Simulation summary

At the rev-vdW-DF2 level, SiH3N(CH3)2 adsorbed on a silicon-terminated TaSi2(10-12) slab precovered with 6.5 iodine atoms per nm² (1.53 nm² surface supercell) (remark: the surface itself rearranges; an adsorbed state may be short-lived; it may split as it lands; the search may have missed a lower arrangement of the layer) shows a C–N bond length in the adsorbate of 1.46 angstrom, a N–Si bond length in the adsorbate of 1.74 angstrom and a maximum Si-H bond length within the adsorbate of 1.50 angstrom.